First-principles data

SCAN+rVV10 gives Ni₆TaV [Cmmm, #65] a N(E) within ~0.4 eV of EF of 0.594 states/eV per atom.
LDA predicts that Rh₃RuSr₈ [Pm3̄m, #221] has a N(E) within ~0.4 eV of EF of 0.730 states/eV per atom.
r2SCAN gives ZnVAlO4 [Imma] a N(E) within ~0.4 eV of EF of 0.198 states/eV per atom, a spin polarization near EF of 100 % and a maximum local spin moment of 1.643 μ_B.
PBEsol predicts that Bi₂In₃ [C2/m, #12] has a N(E) within ~0.4 eV of EF of 0.418 states/eV per atom.
WC gives Pt10InGa [C2/m] a N(E) within ~0.4 eV of EF of 0.834 states/eV per atom.
r²SCAN-L gives AgAuPt₂Zr₈ [I4/mmm, #139] (-2.4% biaxial strain in the (100) plane) a N(E) within ~0.4 eV of EF of 0.651 states/eV per atom.
HSE06 predicts that Ca₄LiN₆P₃ [Im3̄m, #229] (on the lattice of LiCa4B3N6) has a N(E) within ~0.4 eV of EF of 0.228 states/eV per atom.
rev-vdW-DF2 gives In₃Ni₃Rh₃ScY₂ [Imm2, #44] (-0.5% biaxial strain in the (010) plane) a N(E) within ~0.4 eV of EF of 0.656 states/eV per atom.
LDA predicts that WC-type vanadium(III) nitride has a N(E) within ~0.4 eV of EF of 0.242 states/eV per atom.
HSE06 gives Au₂CuIn₆Pd₃ [R3̄, #148] a N(E) within ~0.4 eV of EF of 0.355 states/eV per atom.
LDA gives Ti3Se2S4 [C2/m] a N(E) within ~0.4 eV of EF of 0.314 states/eV per atom, a mixing energy relative to TiSe₂ and TiS₂ in the P3̄m1 structure of 1.357 meV atom⁻¹ and a highest zone-center phonon frequency of the computed cell of 378.2 cm-1.
r2SCAN gives CN₂Ta₂Ti [Ama2, #40] a N(E) within ~0.4 eV of EF of 0.385 states/eV per atom.
r2SCAN gives Co₃Ir [P6̄m2, #187] a N(E) within ~0.4 eV of EF of 0.879 states/eV per atom, a spin polarization near EF of -46.70 %, a highest zone-center phonon frequency of the computed cell of 255.6 cm-1 and a maximum local spin moment of 2.003 μ_B.
PBEsol predicts that Al₆Ga₃Hf₂Zr [Fmmm, #69] (at 6 GPa) has a N(E) within ~0.4 eV of EF of 0.304 states/eV per atom.
HSE06 gives Al₃As₃B₄Sb₄ [R3m, #160] a N(E) within ~0.4 eV of EF of 0.049 states/eV per atom.
r2SCAN gives Ti3CoIr2Al6 [Cmmm] a N(E) within ~0.4 eV of EF of 0.610 states/eV per atom.
LDA predicts that Cr₂V₃ [Fmmm, #69] has a N(E) within ~0.4 eV of EF of 1.188 states/eV per atom.
HSE06 predicts that N₆Ta₄VZr [P6̄, #174] has a N(E) within ~0.4 eV of EF of 0.131 states/eV per atom.
r2SCAN gives A15 Nb₃Te a N(E) within ~0.4 eV of EF of 0.500 states/eV per atom.
r²SCAN+rVV10 gives AgAlMg [Imma, #74] a N(E) within ~0.4 eV of EF of 0.241 states/eV per atom.
HSE06 gives Co₃Ga₃HfNi₃Zr₂ [Imm2, #44] a N(E) within ~0.4 eV of EF of 0.128 states/eV per atom, a spin polarization near EF of 97.20 % and a maximum local spin moment of 1.673 μ_B.
r²SCAN+SOC gives Ge₃PbSi₃Sn [Pm, #6] a N(E) within ~0.4 eV of EF of 0.063 states/eV per atom and a mixing energy relative to Sn₂Ge₃Si₃ and Pb₂Ge₃Si₃ in the Pm structure of -0.351 meV atom⁻¹.
r²SCAN+SOC gives Ag₃CaGa₂ [Cmmm, #65] a N(E) within ~0.4 eV of EF of 0.335 states/eV per atom.
optB86b-vdW gives SSe₇Sn₄ [P3m1, #156] (on the lattice of Pt4SSe7) a N(E) within ~0.4 eV of EF of 0.159 states/eV per atom.